Calculated properties

Within LDA on r²SCAN+rVV10 geometries, polar o-HfO₂ (110) (bulk Pmn2_1, free-standing slab, 4 cation layers) (3.4 x 5.1 x 3.8 Å reference cell for hkl, uncovered surfaces) (remark: not checked against measurements) is found to have a surface energy (mean of both faces) of 1.58 J/m², an energy relative to the bulk monoclinic (P21/c) phase of 676.0 meV per cation, an energy of the crystal that it was cut from relative to the bulk monoclinic (P21/c) phase of 101.0 meV per cation and a magnitude of the difference between its faces' vacuum levels of 0.01 eV.

Within HSE06 on r²SCAN+rVV10 geometries, a free-standing (001) film of 6 cation layers cut from tetragonal (P42/nmc) ZrO2 (indexed on a 3.6 × 3.6 × 5.2 Å cell, with 2 × (O replaced by NH) on each face per 26 Å² cell) (remark: not checked against measurements) is found to have a surface energy (mean of both faces, relative to the crystal and free NH3 and H2O at 0 K) of 2.61 J/m², an energy relative to the bulk monoclinic (P21/c) phase and free NH3 and H2O at 0 K of 797.8 meV per cation, an energy of the crystal that it was cut from relative to the bulk monoclinic (P21/c) phase of 95.3 meV per cation and an energy change from the bare film (per O replaced by NH, taking up NH3 and giving off H2O, negative if favorable) of 1.081 eV.

Within PBEsol on r²SCAN+rVV10 geometries, a free-standing (010) film of 6 cation layers cut from polar orthorhombic (Pca21) Hf0.5Zr0.5O2 (polar axis c, Hf and Zr in alternate planes, with 2 NH3 taken up on each face per 27 Å² cell) (remark: not checked against measurements) is found to have a surface energy (mean of both faces, relative to the crystal and free NH3 at 0 K) of 0.32 J/m², an energy relative to the bulk monoclinic (P21/c) phase and free NH3 at 0 K of 144.4 meV per cation, an energy of the crystal that it was cut from relative to the bulk monoclinic (P21/c) phase of 55.2 meV per cation and an energy change from the bare film (per NH3 taken up, negative if favorable) of -1.229 eV.

Within one-shot HSE06 on r²SCAN+rVV10 orbitals and geometries, an isolated TiO₂(110) slab of 4 cation planes built from the α-PbO₂-like Pbcn phase (4.5 x 5.5 x 4.9 Å reference cell for hkl, uncovered surfaces) (remark: not checked against measurements) is found to have a surface energy (mean of both faces) of 1.00 J/m².

Within PBEsol on r²SCAN+rVV10 geometries, a free-standing (01-12) film of 10 cation layers cut from α (corundum, R-3c) Al2O3 (indexed on a 4.8 × 4.8 × 13.0 Å cell, bare) (remark: not checked against measurements) is found to have a surface energy (mean of both faces) of 1.84 J/m², an energy relative to the bulk α (corundum, R-3c) phase of 278.6 meV per cation and a magnitude of the difference between its faces' vacuum levels of 0.00 eV.